Calculated properties

* a-In–Ga–Zn–O with cation ratio In:Ga:Zn = 2:1:3, O atom (bonded to 1 Ga and 2 Zn; to 2 Ga and 1 Zn without the defect; 1.61 Å from the defect) at interstitial H (charge -1; as a hydroxyl; nearest metals Ga at 2.4 Å, Zn at 2.5 Å, Zn at 2.5 Å, In at 2.5 Å and Zn at 2.6 Å): LAK on r2SCAN geometries (remark: such values missed their lab check; a learned potential made the glass; it may ionize in a larger cell; metals trap two of the electrons, and in HSE06 such forms are almost never as stable as charge +1; includes a lasting rearrangement of the glass) ¹⁷O C_Q 3.34 MHz
* interstitial hydrogen in amorphous indium gallium zinc oxide (In:Ga:Zn = 2:2:1), Ga-bound H in charge state -1, bond length 1.53 Å, min. H···O separation 2.72 Å: r²SCAN (remark: a learned potential made the glass; this method's wavenumbers just missed their lab check) highest harmonic wavenumber of H 2007 1/cm, q_Bader(H) -0.35 e
* clean Mo(110), ordered monolayer of the phosphonic acid C12H11O3P (R-PO(OH)2 → RPO3H* + ½ H2, R = biphenyl-4-yl), 3.58 molecules per square nanometre, with 1 in the computational cell: r2SCAN+rVV10 on rev-vdW-DF2 geometries (remark: not checked against measurements) average reaction energy per adsorbate (uncoated surface and gas as reference, negative = favourable) -3.55 eV, bare-substrate work function 4.76 eV
* an interstitial H2 molecule in amorphous In-Ga-Zn oxide (In:Ga:Zn = 3:2:1), mean over sites beside voids: HISS + transition-state theory with r2SCAN prefactors (remark: a learned potential made the glass; not checked against measurements) decimal logarithm of the lowest-barrier H2 hopping rate per second at 100 °C, charge 0 -3.2, decimal logarithm of the lowest-barrier H2 hopping rate per second at 250 °C, charge 0 1.2, decimal logarithm of the lowest-barrier H2 hopping rate per second at 400 °C, charge 0 3.6